Compound & Case & Theory & Remark & Mo-O distance in the transition state (breaking bond) [Å] & Magnitude of the transition state's imaginary frequency (rigid slab) [cm-1] & Net Bader charge on the adsorbate in the transition state [e] & Zero-point correction to the forward barrier [eV] \\
\hline
loss of one O atom from adsorbed MoO$_2$Cl$_2$ to the Mo(110) surface, leaving MoOCl$_2$* and O*, at a NH precoverage of 7.1 per nm² & 1.12 nm² surface supercell & rev-vdW-DF2 & the layer has a lower arrangement that the search missed; the layer rearranges into a higher form than its reference, and a lower one may exist; the search may have missed a lower arrangement of the layer & 3.02 & 36 & -2.47 & -0.01 \\